Simulation summary

* Fe0.5Bi1.5S3 (P1, triclinic), chemically disordered alloy: r2SCAN+rVV10 (remark: The cell didn't keep the structure that is given, since its atoms moved up to 1.2 Å from their sites, so its values are those of a distorted form) energy of formation -0.39 eV/atom
* CoEr6Te2 (Amm2, orthorhombic): r2SCAN+rVV10 energy of formation -0.75 eV/atom
* kappa-carbide AlCo3C: r2SCAN energy of formation -0.10 eV/atom
* Al3B28 (P1, triclinic): r2SCAN energy of formation -0.04 eV/atom
* LuFe0.75Ni0.25O3 (Pnma, orthorhombic), chemically disordered alloy: r2SCAN+U energy of formation -2.73 eV/atom
* NbSbO5 (C2/c, monoclinic), chemically disordered alloy: r2SCAN energy of formation -2.17 eV/atom
* TiNiSb (F-43m): r2SCAN energy of formation -0.56 eV/atom
* Ti4C3O (R-3m, rhombohedral): r2SCAN energy of formation -1.47 eV/atom